First-principles data

H<sub>3</sub>OF (Pnma, no. 62), nanosheet, 2 layers by HSE06@PBE => electron affinity χ 1.55 eV
RbAsF<sub>6</sub> (rubidium hexafluoroarsenate) (R-3, no. 148), (11-20) surface plane, 3.8 Å film by HSE06@PBE => electron affinity χ 2.70 eV
ZnGeN2 (R3m), (11-20) surface, 4.8 Å film by PBE+D3 => electron affinity χ 4.86 eV
InI (indium(I) iodide), film, in (010) orientation,, about 12 Å thick, with K for the outermost In by HSE06@PBE => electron affinity χ 1.91 eV
B2NP (R3m), (11-20) surface, 7.2 Å film by r²SCAN => electron affinity χ 4.71 eV
SnSe<sub>2</sub> (tin(IV) selenide), nanosheet, under +1.5% of biaxial strain in its plane by HSE => electron affinity χ 5.11 eV
SnSi<sub>3</sub>H, nanosheet, with Cl for the outermost H by GGA-PBEsol => electron affinity χ 5.13 eV
wurtzite aluminium phosphide (P6<sub>3</sub>mc, no. 186), (10-10) surface plane, 16.7 Å film by r2SCAN+D4 => electron affinity χ 3.75 eV